Calculated properties

rev-vdW-DF2 gives Ta(N(CH3)2)4N adsorbed on N-terminated ε-TaN(10-11) (remark: some starts fell apart, so it may be short-lived) a closest Ta(ads)–N(surf) contact of 2.21 angstrom, a nearest-neighbor distance from adsorbate Ta to surface Ta of 2.89 angstrom, a closest N(ads)–Ta(surf) contact of 2.06 angstrom, a d_C–H of the adsorbed species of 1.14 angstrom, a longest Ta–N bond in the adsorbed species of 2.23 angstrom and a longest C–N bond in the adsorbed species of 1.48 angstrom.